First-principles data

At the r²SCAN level, Nb at the vanadium position (Nb_{V}) in Si6 V1 W2 (I4/mmm) (1 out of 4) shows a near-Fermi-level density of states (DOS, window half-width ≈ 0.4 eV) of 0.231 states/eV per atom.

At the WC level, Ga3PAsSb (Cmc21) (remark: doubtful: the gap is so narrow that the bands may be inverted) shows a m_e* of 0.04 m0.

At the r2SCANh level, Br at the O position (Br_{O}) in Ge1 Ni2 O4 (Fd-3m) (1 out of 16) shows a calculated widest band gap in the vicinity of the Fermi level of 0.793 eV, a calculated electronic gap between occupied and empty levels of 0.793 eV, a cell spin magnetic moment of 15 μB and a maximum atom-resolved spin moment of 1.717 μB.

According to GGA-PBEsol, Ca1 Cu2 Ge2 Y1(11-20) surface (P-3m1) (6.3 Å slab) has a γ_surf of 1.49 J m-2.

At the rVV10 level, a sheet of SnPtS3Se (Cm) (1 layer) (remark: doubtful) shows an ionisation energy of 6.28 eV.

According to r²SCAN, Cu2 Rh3 Y1 (P6/mmm) has a near-Fermi-level density of states (DOS, window half-width ≈ 0.4 eV) of 0.866 states/eV per atom.

At the r²SCAN level, Ga2 La1 Mg1 Ni2(11-20) surface (P-3m1) (4.2 Å slab) shows a workfunction of 3.72 eV.

At the rVV10 level, Cr1 I1 Se1 (Pmmn) shows a lowest optical phonon frequency at Γ (imaginary shown as negative) of 51.69 cm-1.

According to GGA-PBEsol, a neutral Se vacancy (site 2 of 3) in Ba2Se3S (P1) (36-atom cell, from the pure elements) has a defect formation energy of 0.67 eV.

According to r2SCAN+D3(BJ), Ag1 In3 (P-6m2) has a near-Fermi-level density of states (DOS, window half-width ≈ 0.2 eV) of 0.416 states/eV per atom and an average Fermi velocity of 10.89 10⁵ m/s.

At the HSE level, a neutral Cs vacancy (7-fold site) in Cs2LiPO4 (Cmc21) (32-atom cell) shows a calculated widest band gap in the vicinity of the Fermi level of 5.876 eV, a calculated electronic gap between occupied and empty levels of 0.128 eV, a cell spin magnetic moment of 1 μB and a maximum atom-resolved spin moment of 0.150 μB.

According to r²SCAN, Cl4 Cs2 O2 Ru1(100) surface (I4/mmm) (10.9 Å slab) has an ionisation energy of 6.55 eV.

According to GGA-PBEsol, a neutral Si vacancy in VSi2 (I4/mmm) (27-atom cell) has a near-Fermi-level density of states (DOS, window half-width ≈ 0.4 eV) of 0.572 states/eV per atom.

At the r²SCAN level, Al5 Co2 Cu1 Ru2 (P4/mmm) shows an a-axis lattice constant of 2.959 Å and a c-axis length of 14.24 Å.

According to HSE, Cd4 Mg1 S2 Te3(11-20) surface (R3m) (6.6 Å slab) has a calculated minimum vertical band gap of 2.465 eV.

At the HSE level, Cl at the F position (Cl_{F}) in F6 Hf1 V1 (Fm-3m) (dopant: Cl, 16.7%) shows an average distance from the dopant site to its 2 nearest neighbors of 2.472 Å and a ΔV_atom/V_atom of 2.774 %.